Computed values

Task: estimate the DD-PBE0 on HSE06 geometries result for a molybdenum substitutional in C [Fd3̄m] (charge -1, spin 1/2, about D2d symmetry, nucleus: C with 4 C at 1.50 to 1.56 Å, 2.59 Å from the atom with the most spin, mean of 8 alike).
Answer: isotropic ¹³C hyperfine coupling constant 9.80 MHz, anisotropic ¹³C HFC A_aniso (A∥ = A_iso + 2A_aniso) 1.28 MHz and spin density integrated over the atom's Voronoi cell 0.008 electrons

Q: What does PBEsol on HSE06 geometries give for magnesium on the silicon site paired with arsenic on the silicon site in 4H-SiC [P6₃mc] (4H polytype, charge 0, spin 1/2, on the quasi-cubic site of Si and the quasi-cubic site of Si, about C1 symmetry, nucleus: C with 4 Si at 1.88 to 1.90 Å, 2.87 Å from the atom with the most spin, the higher in isotropic coupling's size of 2 such)?
A: The isotropic ¹³C hyperfine coupling constant is 11.3 MHz, the anisotropic ¹³C HFC A_aniso (A∥ = A_iso + 2A_aniso) is 6.15 MHz and the spin density integrated over the atom's Voronoi cell is 0.058 electrons.